Calculated properties

Calculations on an O atom (neighbours Ga at 1.88 Å (which has 4 O), Zn at 2.01 Å (4 O), Zn at 2.02 Å (4 O), Ga at 2.10 Å (5 O)) in amorphous In-Ga-Zn oxide (In:Ga:Zn = 1:3:6) (defect-free, quenched sample 2, 1 eV broadening, energy scale calibrated to ZnO's measured peak) with LAK with a full core hole on r2SCAN geometries (remark: such values missed their lab check; a learned potential made the glass) yield an E$_{onset}$ (O K-edge, σ = 0.25 Mb) of 532.31 eV, a centroid energy of the O K-edge absorption spectrum between 528 and 548 eV of 538.58 eV, an O K-edge XAS peak position (1st of 3 peaks) of 533.6 eV, an energy of the 2nd of 3 peaks in the O K-edge XANES of 536.6 eV and an oxygen K-edge NEXAFS peak position (3rd peak out of 3) of 538.8 eV.
Calculations on an O atom (neighbours In at 2.08 Å (which has 5 O), In at 2.09 Å (6 O), In at 2.21 Å (5 O); 3.61 Å from the defect) at an O vacancy (charge 0; the missing O was bonded to 3 In; nearest metals In at 1.9 Å, In at 2.4 Å, In at 3.1 Å, In at 3.7 Å and In at 3.8 Å) in amorphous In2O3 (1 eV broadening, energy scale calibrated to ZnO's measured peak) with r2SCAN with half a core hole (remark: such values missed their lab check; a learned potential made the glass; the structure isn't a minimum in HSE06; it may ionize in a larger cell; includes a lasting rearrangement of the glass) yield an E$_{onset}$ (O K-edge, σ = 0.25 Mb) of 531.05 eV, a centroid energy of the O K-edge absorption spectrum between 528 and 548 eV of 538.24 eV, an O K-edge XAS peak position (1st of 3 peaks) of 533.0 eV, an energy of the 2nd of 3 peaks in the O K-edge XANES of 536.8 eV and an oxygen K-edge NEXAFS peak position (3rd peak out of 3) of 540.0 eV.
Calculations on an O atom (neighbours Ga at 1.87 Å (which has 4 O), Zn at 1.90 Å (4 O), In at 2.10 Å (5 O)) in amorphous-phase InGaZnO$_4$ (defect-free, quenched sample 2, 1 eV broadening, energy scale calibrated to ZnO's measured peak) with r2SCAN with a full core hole (remark: such values missed their lab check; a learned potential made the glass) yield an E$_{onset}$ (O K-edge, σ = 0.25 Mb) of 531.92 eV, a centroid energy of the O K-edge absorption spectrum between 528 and 548 eV of 538.62 eV, an O K-edge XAS peak position (1st of 3 peaks) of 533.3 eV, an energy of the 2nd of 3 peaks in the O K-edge XANES of 534.8 eV and an oxygen K-edge NEXAFS peak position (3rd peak out of 3) of 538.0 eV.
Calculations on an O atom (neighbours Zn at 2.05 Å (which has 4 O), In at 2.14 Å (5 O), In at 2.17 Å (6 O), In at 2.27 Å (5 O); 2.54 Å from the defect) at an O vacancy (charge 0; the missing O was bonded to 3 In and 1 Zn; nearest metals In at 1.7 Å, In at 2.1 Å, Zn at 2.4 Å, In at 2.7 Å and Zn at 3.1 Å) in amorphous In-Ga-Zn oxide (In:Ga:Zn = 4:2:3) (1 eV broadening, energy scale calibrated to ZnO's measured peak) with r2SCAN with a full core hole (remark: such values missed their lab check; a learned potential made the glass; it may ionize in a larger cell) yield an E$_{onset}$ (O K-edge, σ = 0.25 Mb) of 531.33 eV, a centroid energy of the O K-edge absorption spectrum between 528 and 548 eV of 538.30 eV, an O K-edge XAS peak position (1st of 3 peaks) of 533.3 eV, an energy of the 2nd of 3 peaks in the O K-edge XANES of 539.0 eV and an oxygen K-edge NEXAFS peak position (3rd peak out of 3) of 541.9 eV.
Calculations on an O atom (neighbours In at 2.05 Å (which has 5 O), In at 2.11 Å (6 O), Zn at 2.16 Å (5 O), In at 2.19 Å (6 O)) in amorphous 4:1:1 indium-gallium-zinc oxide (defect-free, quenched sample 3, 1 eV broadening, energy scale calibrated to ZnO's measured peak) with r2SCAN with a full core hole (remark: such values missed their lab check; a learned potential made the glass) yield an E$_{onset}$ (O K-edge, σ = 0.25 Mb) of 531.62 eV, a centroid energy of the O K-edge absorption spectrum between 528 and 548 eV of 538.60 eV, an O K-edge XAS peak position (1st of 3 peaks) of 533.0 eV, an energy of the 2nd of 3 peaks in the O K-edge XANES of 540.2 eV and an oxygen K-edge NEXAFS peak position (3rd peak out of 3) of 545.6 eV.
With r2SCAN with a full core hole, we obtain for an O atom (neighbours Ga at 1.90 Å (which has 4 O), Zn at 2.02 Å (5 O), Zn at 2.07 Å (4 O), Zn at 2.10 Å (5 O); 3.96 Å from the defect) at an O vacancy (charge 0; the missing O was bonded to 1 In, 1 Ga and 1 Zn; nearest metals Ga at 1.4 Å, Zn at 1.5 Å, In at 2.8 Å, Ga at 3.3 Å and Zn at 3.5 Å) in amorphous 1:1:4 indium-gallium-zinc oxide (1 eV broadening, energy scale calibrated to ZnO's measured peak) (remark: such values missed their lab check; a learned potential made the glass) an E$_{onset}$ (O K-edge, σ = 0.25 Mb) of 532.28 eV, a centroid energy of the O K-edge absorption spectrum between 528 and 548 eV of 538.48 eV, an O K-edge XAS peak position (1st of 3 peaks) of 534.1 eV, an energy of the 2nd of 3 peaks in the O K-edge XANES of 538.0 eV and an oxygen K-edge NEXAFS peak position (3rd peak out of 3) of 541.8 eV.
Calculations on an O atom (neighbours Ga at 1.87 Å (which has 4 O), Ga at 1.89 Å (5 O), Ga at 2.07 Å (6 O), Ga at 2.32 Å (5 O)) in amorphous-phase Ga$_2$O$_3$ (defect-free, quenched sample 4, 1 eV broadening, energy scale calibrated to ZnO's measured peak) with r2SCAN with half a core hole (remark: such values missed their lab check; a learned potential made the glass) yield an E$_{onset}$ (O K-edge, σ = 0.25 Mb) of 532.83 eV, a centroid energy of the O K-edge absorption spectrum between 528 and 548 eV of 539.33 eV, an O K-edge XAS peak position (1st of 3 peaks) of 534.7 eV, an energy of the 2nd of 3 peaks in the O K-edge XANES of 537.8 eV and an oxygen K-edge NEXAFS peak position (3rd peak out of 3) of 540.6 eV.
Calculations on an O atom (neighbours Ga at 1.87 Å (which has 4 O), Ga at 1.87 Å (4 O), Ga at 1.88 Å (4 O)) in amorphous 1:3:2 indium-gallium-zinc oxide (defect-free, quenched sample 4, 1 eV broadening, energy scale calibrated to ZnO's measured peak) with LAK with a full core hole on r2SCAN geometries (remark: such values missed their lab check; a learned potential made the glass) yield an E$_{onset}$ (O K-edge, σ = 0.25 Mb) of 533.15 eV, a centroid energy of the O K-edge absorption spectrum between 528 and 548 eV of 538.79 eV, an O K-edge XAS peak position (1st of 2 peaks) of 535.8 eV and an energy of the 2nd of 2 peaks in the O K-edge XANES of 537.9 eV.
Calculations on an O atom (neighbours Ga at 1.87 Å (which has 5 O), Zn at 1.92 Å (4 O), In at 2.04 Å (5 O); 2.71 Å from the defect) at an O vacancy (charge 0; the missing O was bonded to 1 In and 2 Ga; nearest metals In at 1.6 Å, Ga at 1.7 Å, Ga at 2.1 Å, Ga at 3.5 Å and Ga at 3.7 Å) in amorphous 1:2:1 indium-gallium-zinc oxide (1 eV broadening, energy scale calibrated to ZnO's measured peak) with r2SCAN with a full core hole (remark: such values missed their lab check; a learned potential made the glass) yield an E$_{onset}$ (O K-edge, σ = 0.25 Mb) of 531.61 eV, a centroid energy of the O K-edge absorption spectrum between 528 and 548 eV of 538.86 eV, an O K-edge XAS peak position (1st of 3 peaks) of 533.5 eV, an energy of the 2nd of 3 peaks in the O K-edge XANES of 538.3 eV and an oxygen K-edge NEXAFS peak position (3rd peak out of 3) of 546.2 eV.
With r2SCAN with half a core hole, we obtain for an O atom (neighbours Ga at 1.83 Å (which has 4 O), Zn at 1.96 Å (4 O), In at 2.04 Å (5 O)) in amorphous 5:1:6 indium-gallium-zinc oxide (defect-free, quenched sample 1, 1 eV broadening, energy scale calibrated to ZnO's measured peak) (remark: such values missed their lab check; a learned potential made the glass) an E$_{onset}$ (O K-edge, σ = 0.25 Mb) of 532.04 eV, a centroid energy of the O K-edge absorption spectrum between 528 and 548 eV of 538.94 eV and an O K-edge NEXAFS peak energy (sole peak) of 538.0 eV.
Calculations on an O atom (neighbours Zn at 1.91 Å (which has 3 O), Zn at 2.06 Å (5 O), Zn at 2.13 Å (5 O), In at 2.16 Å (5 O)) in amorphous indium-zinc oxide (1:3 In:Zn) (defect-free, quenched sample 4, 1 eV broadening, energy scale calibrated to ZnO's measured peak) with r2SCAN with a full core hole (remark: such values missed their lab check; a learned potential made the glass) yield an E$_{onset}$ (O K-edge, σ = 0.25 Mb) of 531.86 eV, a centroid energy of the O K-edge absorption spectrum between 528 and 548 eV of 538.26 eV, an O K-edge XAS peak position (1st of 4 peaks) of 533.1 eV, an energy of the 2nd of 4 peaks in the O K-edge XANES of 535.5 eV, an oxygen K-edge NEXAFS peak position (3rd peak out of 4) of 537.6 eV and an oxygen K-edge absorption peak energy (4th of 4 peaks) of 543.6 eV.
Calculations on an O atom (neighbours Ga at 1.89 Å (which has 5 O), In at 2.16 Å (5 O), In at 2.22 Å (6 O), In at 2.25 Å (5 O); 3.89 Å from the defect) at an O vacancy (charge +2; the missing O was bonded to 1 In and 2 Ga; nearest metals Ga at 2.1 Å, In at 2.3 Å, Ga at 2.8 Å, In at 3.4 Å and Ga at 3.4 Å) in amorphous indium-gallium oxide (3:1 In:Ga) (1 eV broadening, energy scale calibrated to ZnO's measured peak) with r2SCAN with half a core hole (remark: such values missed their lab check; a learned potential made the glass; includes a lasting rearrangement of the glass) yield an E$_{onset}$ (O K-edge, σ = 0.25 Mb) of 531.62 eV, a centroid energy of the O K-edge absorption spectrum between 528 and 548 eV of 538.83 eV, an O K-edge XAS peak position (1st of 4 peaks) of 535.0 eV, an energy of the 2nd of 4 peaks in the O K-edge XANES of 537.1 eV, an oxygen K-edge NEXAFS peak position (3rd peak out of 4) of 538.6 eV and an oxygen K-edge absorption peak energy (4th of 4 peaks) of 540.8 eV.
With LAK with a full core hole on r2SCAN geometries, we obtain for an O atom (neighbours In at 2.04 Å (which has 5 O), In at 2.08 Å (6 O), In at 2.09 Å (5 O)) in amorphous 10:1:1 indium-gallium-zinc oxide (defect-free, quenched sample 4, 1 eV broadening, energy scale calibrated to ZnO's measured peak) (remark: such values missed their lab check; a learned potential made the glass) an E$_{onset}$ (O K-edge, σ = 0.25 Mb) of 531.33 eV, a centroid energy of the O K-edge absorption spectrum between 528 and 548 eV of 538.75 eV, an O K-edge XAS peak position (1st of 4 peaks) of 533.1 eV, an energy of the 2nd of 4 peaks in the O K-edge XANES of 538.4 eV, an oxygen K-edge NEXAFS peak position (3rd peak out of 4) of 540.9 eV and an oxygen K-edge absorption peak energy (4th of 4 peaks) of 544.1 eV.
With LAK with a full core hole on r2SCAN geometries, we obtain for the O atom (of those within 4 Å) whose 1s level changes most at an O vacancy (charge +2) in amorphous 1:1:2 indium-gallium-zinc oxide (remark: such values missed their lab check; a learned potential made the glass; some sites aren't minima in HSE06; most sites include a lasting rearrangement of the glass) a mean O K-edge absorption onset over 16 sites (cross-section threshold 0.25 Mb, 1 eV broadening, calibrated to the measured ZnO peak) of 531.65 eV, a minimum O K-edge absorption onset over 16 sites (cross-section threshold 0.25 Mb, 1 eV broadening, calibrated to the measured ZnO peak) of 530.80 eV, a 16-site maximum of the O K-shell photoabsorption threshold E$_{th}$ (0.25 Mb crossing, 1 eV smearing, calibrated to the experimental ZnO peak position) of 532.70 eV, a 1σ dispersion in the onset position of the oxygen K absorption edge over 16 sites of 0.53 eV, a spectral center of mass of the oxygen K-edge XAS within 528–548 eV, after 1 eV broadening and alignment to the measured ZnO peak, mean over 16 sites of 538.39 eV and a center of gravity of the O K-edge absorption spectrum between 528 and 548 eV (broadened by 1 eV, calibrated against the measured peak of ZnO, lowest of 16 sites) of 537.97 eV.
Calculations on an O atom (neighbours In at 2.12 Å (which has 6 O), In at 2.19 Å (5 O), In at 2.20 Å (6 O), In at 2.25 Å (6 O)) in amorphous 3:1:1 indium-gallium-zinc oxide (defect-free, quenched sample 3, 1 eV broadening, energy scale calibrated to ZnO's measured peak) with r2SCAN with a full core hole (remark: such values missed their lab check; a learned potential made the glass) yield an E$_{onset}$ (O K-edge, σ = 0.25 Mb) of 531.87 eV, a centroid energy of the O K-edge absorption spectrum between 528 and 548 eV of 538.24 eV, an O K-edge XAS peak position (1st of 2 peaks) of 533.5 eV and an energy of the 2nd of 2 peaks in the O K-edge XANES of 538.7 eV.
With r2SCAN with a full core hole, we obtain for an O atom (neighbours In at 2.07 Å (which has 5 O), In at 2.15 Å (6 O), In at 2.17 Å (5 O)) in amorphous 2:1:1 indium-gallium-zinc oxide (defect-free, quenched sample 2, 1 eV broadening, energy scale calibrated to ZnO's measured peak) (remark: such values missed their lab check; a learned potential made the glass) an E$_{onset}$ (O K-edge, σ = 0.25 Mb) of 531.15 eV, a centroid energy of the O K-edge absorption spectrum between 528 and 548 eV of 538.12 eV, an O K-edge XAS peak position (1st of 3 peaks) of 533.0 eV, an energy of the 2nd of 3 peaks in the O K-edge XANES of 538.2 eV and an oxygen K-edge NEXAFS peak position (3rd peak out of 3) of 543.7 eV.
With r2SCAN with half a core hole, we obtain for an O atom (of a hydroxyl; neighbours Zn at 1.96 Å (which has 4 O), Zn at 2.03 Å (5 O), Zn at 2.07 Å (5 O); H at 1.017 Å; 1.02 Å from the defect) at interstitial H (charge +1; as a hydroxyl; nearest metals Zn at 2.2 Å, Zn at 2.4 Å, Zn at 2.5 Å, In at 2.6 Å and In at 2.7 Å) in amorphous In-Zn oxide (In:Zn = 1:1) (1 eV broadening, energy scale calibrated to ZnO's measured peak) (remark: such values missed their lab check; a learned potential made the glass; includes a lasting rearrangement of the glass) an E$_{onset}$ (O K-edge, σ = 0.25 Mb) of 533.81 eV, a centroid energy of the O K-edge absorption spectrum between 528 and 548 eV of 540.30 eV, an O K-edge XAS peak position (1st of 3 peaks) of 536.1 eV, an energy of the 2nd of 3 peaks in the O K-edge XANES of 538.7 eV and an oxygen K-edge NEXAFS peak position (3rd peak out of 3) of 541.9 eV.